Calculated properties

With HSE06, we obtain for N incorporated on the O sublattice in α-alumina (R-3c, no. 167) (charge 0, spin 1/2, about C2 symmetry, nucleus: Al with 6 O at 1.85 to 2.02 Å, 4.69 Å from the atom with the most spin, mean of 2 alike) (remark: the isotropic part lacks core polarization) a ²⁷Al principal hyperfine constant Aii (smallest in magnitude) of 2.11 MHz, a ²⁷Al principal hyperfine constant Aii (middle in magnitude) of 2.14 MHz and a largest-magnitude principal component of A(²⁷Al) of 4.33 MHz.
Calculations on O incorporated on the N sublattice in aluminum nitride (AlN) (charge 0, spin 1/2, about Cs symmetry, nucleus: Al with 4 N at 1.87 to 1.90 Å, 3.12 Å from the atom with the most spin, mean of 2 alike) with HSE06 (remark: this charge is never the stable one; the isotropic part lacks core polarization) yield a ²⁷Al principal hyperfine constant Aii (smallest in magnitude) of 30.5 MHz, a ²⁷Al principal hyperfine constant Aii (middle in magnitude) of 30.7 MHz and a largest-magnitude principal component of A(²⁷Al) of 35.4 MHz.